Task: estimate the r2SCAN+rVV10 result for polar orthorhombic (Pca21) HfO2 with Sr on 3.12% of the cation sites and compensating vacancies on 1.56% of the O sites ((111) film at +2% biaxial strain, one quasi-random Hf31SrO63 cell).
Answer: average transverse effective charge Z*T of Sr 2.63 e, average transverse effective charge Z*T of Hf 5.17 e and average transverse effective charge Z*T of O -2.59 e

Task: estimate the r2SCAN+rVV10 result for monoclinic (P21/c) ZrO2 with Sr on 6.25% of the cation sites and compensating vacancies on 3.12% of the O sites (clamped to the polar phase's (111) plane at +2% biaxial strain, in its own lowest orientation, one quasi-random Zr30Sr2O62 cell).
Answer: average transverse effective charge Z*T of Sr 2.65 e, average transverse effective charge Z*T of Zr 5.26 e and average transverse effective charge Z*T of O -2.63 e

Q: What does r2SCAN+rVV10 give for Pca2₁ Hf0.5Zr0.5O2 with 3.12% Sr on cation sites, compensated by vacancies on 1.56% of O sites ((001)-oriented film at 0% biaxial strain, single Zr16Hf15SrO63 special quasirandom structure)?
A: The average transverse effective charge Z*T of Sr is 2.65 e, the average transverse effective charge Z*T of Hf is 5.23 e, the average transverse effective charge Z*T of Zr is 5.30 e and the average transverse effective charge Z*T of O is -2.63 e.

Q: What does r2SCAN+rVV10 give for Pca2₁ ZrO2 with 3.12% Sr on cation sites, compensated by vacancies on 1.56% of O sites ((111)-oriented film at +2% biaxial strain, single Zr31SrO63 special quasirandom structure)?
A: The average transverse effective charge Z*T of Sr is 2.63 e, the average transverse effective charge Z*T of Zr is 5.34 e and the average transverse effective charge Z*T of O is -2.67 e.

Task: estimate the r2SCAN+rVV10 result for monoclinic (P21/c) HfO2 with Sr on 6.25% of the cation sites and compensating vacancies on 3.12% of the O sites, with the dopants filling adjacent cation planes in turn, normal to the polar phase's b axis (stress-free, Hf30Sr2O62 cell).
Answer: average transverse effective charge Z*T of Sr 2.61 e, average transverse effective charge Z*T of Hf 5.07 e and average transverse effective charge Z*T of O -2.54 e